[binary-encounter-Bethe (BEB) theory on G0W0 levels//ωB97X-D3(BJ)] gaseous B(OH2), name: aquaboron (remark: not checked against measurements): ⟨σ_ion v⟩ for Maxwellian electrons at kT_e = 2 eV = 9.7e-16 m³/s, ⟨σ_ion v⟩ for Maxwellian electrons at kT_e = 3 eV = 4.2e-15 m³/s, ⟨σ_ion v⟩ for Maxwellian electrons at kT_e = 5 eV = 1.6e-14 m³/s, ⟨σ_ion v⟩ for Maxwellian electrons at kT_e = 10 eV = 5.4e-14 m³/s
[binary-encounter-Bethe (BEB) theory on G0W0 levels//ωB97X-D3(BJ)] gaseous WF(NH2), name: amidofluorotungsten (remark: not checked against measurements; a ground state's spin is unsure): ⟨σ_ion v⟩ for Maxwellian electrons at kT_e = 2 eV = 1.1e-15 m³/s, ⟨σ_ion v⟩ for Maxwellian electrons at kT_e = 3 eV = 5.3e-15 m³/s, ⟨σ_ion v⟩ for Maxwellian electrons at kT_e = 5 eV = 2.3e-14 m³/s, ⟨σ_ion v⟩ for Maxwellian electrons at kT_e = 10 eV = 9e-14 m³/s